DFT results

c-silicon, B(Si)–Na(i), charge state 0, C_3v symmetry
functional: HSE06 at r2SCAN's lattice
length of the shortest B–Si bond at the defect center in a supercell of 64 lattice sites with single-k-point sampling: 2.069 angstrom
defect bond length d_Na-B from a single-k-point calculation in the 64-site supercell: 2.354 angstrom